With DFT-PBEsol, we obtain for the band of the torsion of OH bonded to Si (one mode per cell) at the reacting site before the step O-HfI3* + H2S → O-HfI2(SH)* + HI (earlier: HfI4 binds at O-H and loses I as HI) on (101) surface of α-cristobalite SiO<sub>2</sub> with 4.9 Q³ silanols/nm² (1.6 nm² supercell) (remark: such values missed their lab check in r2SCAN+rVV10) a harmonic frequency of 477 1/cm. Calculations on the band of the Si-N stretch of NH2 bonded to Si (2 modes per cell) at the reacting site after the step N-H* + HfCl4 → N-HfCl3* + HCl on fully passivated Si(100)-2×1 with one NH<sub>2</sub> on each dimer atom along one side of the row and one H on each along the other (1.2 nm² supercell) with DFT-PBEsol (remark: the product may have lower forms) yield an intensity-weighted harmonic frequency ΣI_iω_i/ΣI_i of 788 1/cm. Calculations on the band of the antisymmetric C-H stretch of CH3 bonded to C (the 3rd highest in wavenumber of 3 such; one mode per cell) at the reacting site after the step ZnEt2 → ZnEt* + Et* on clean Mo(110) (1.1 nm² supercell) with r²SCAN+rVV10 (remark: such values missed their lab check in r2SCAN+rVV10; the product may have lower forms) yield a harmonic frequency of 3016 1/cm, a Morse-estimated fundamental ν<sub>01</sub> of 2884 1/cm and a harmonic vibrational frequency upon H-to-D isotopic substitution of 2231 1/cm. With HSE06 at r²SCAN's lattice, we obtain for F on O's site next to interstitial H in HfO2 (space group Pca21) (charge -2, at a 3-fold site of O, C1 symmetry, local vibrational mode: the highest of 3) a vibrational wavenumber in the harmonic approximation using a cell with 96 sites and a single k point of 1729 1/cm.